Computed values

HSE06 predicts that a substitutional Pt atom next to interstitial F in silicon (Si) (net spin 0 μB at charge +1 and 1 μB at charge 0, in a metastable form at charge +1) has a donor level (+/0) above Ev of 0.59 eV and a donor level (+/0) below Ec of 0.55 eV.
r²SCAN gives B substituting for Si next to C substituting for Si in beta-silicon nitride (net spin 1 μB at charge -2 and 0 μB at charge -3) (remark: the pair isn't bound at some charges; this method missed its lab check) a triple acceptor level (2−/3−) above Ev of 4.23 eV and a triple acceptor level (2−/3−) below Ec of 0.76 eV.